DFT results

Crystal  Space group  Theory  Result
monoclinic NpIn2Br4Cl2  C2/m  r2SCAN+U  energy above hull 135 meV/atom; density 4.49 g/cm³
La3IrBiO  P21/m  r2SCAN+rVV10  interband ε2 (0.5 eV) 2.4; interband ε2 (0.75 eV) 11; interband ε2 (1 eV) 14; interband ε2 (1.25 eV) 10; interband ε2 (1.5 eV) 13; interband ε2 (2 eV) 13
triclinic C20H20MnN2O8  P-1  r2SCAN+rVV10  field gradient Vzz (N) -7.93 ×10²¹ V/m²; field gradient's asymmetry (N) 0.26; quadrupole coupling size (N) 3.92 MHz; highest NQR line (N) 3.19 MHz; field gradient Vzz (Mn) 1.54 ×10²¹ V/m²; field gradient's asymmetry (Mn) 0.55
BaPdBi2  Cmcm  r2SCAN+rVV10  shear modulus 20.4 GPa; Young's modulus 54.4 GPa; Poisson ratio 0.34; density 9.00 g/cm³; hydrostatic bulk modulus 54.7 GPa; universal anisotropy index 0.09
V6CrMn  Amm2  DFT-r2SCAN  volume 12.9 Å³/atom
Pd2Ag3Au4  C2/m  DFT-r2SCAN  mean interband ε2 from 800 to 2500 nm 19
orthorhombic IrRh2Co2Ca2B4  Fmmm  DFT-r2SCAN  resistivity times mean free path along worst axis 20.5 ×10⁻¹⁶ Ω m²
VTe2  P63/mmc  r2SCAN+rVV10  formation energy -0.42 eV/atom
triclinic Cr2W2V5  P-1  DFT-r2SCAN  sizes of spin moments (with spin-orbit coupling, Cr) 1.80 μB
Ba3CrN4  Pbca  DFT-HSE06  calculated band gap 2.30 eV
triclinic TlFrS4  P1  r2SCAN+rVV10  mean electron effective mass 0.85 m_e
tetragonal Sn4GaMg4  I4/mmm  DFT-r2SCAN  states at the Fermi level 0.43 per eV per atom
tetragonal Mo2PuAgO8  I-4  r2SCAN shifted to the HSE06 gap  refractive index at 589 nm (across c) 2.45; refractive index at 589 nm (along c) 2.37
tetragonal ZnBeGe2As4  I-4  DFT-r2SCAN  band centre from the valence band top (filled shells, As 4s) -11.17 eV; electrons per atom (filled shells, As 4p) 3.7; band centre from the valence band top (filled shells, As 4p) -3.18 eV
Sr2Ag4SnBi3  P-4m2  r2SCAN+rVV10  nearest neighbours (Ag–Bi) 2.76 Å; nearest neighbours (Ag–Sn) 2.90 Å; nearest neighbours (Sr–Bi) 3.56 Å
orthorhombic TaCr2Ba3O9  Ama2  r2SCAN+U  distance to the next valence band of its spin 0.08 eV